We ran MACE-MPA-0 (machine-learned potential) on tetragonal Rb₂FeH₄ in No. 139 and found that its bulk elastic modulus is 16 GPa.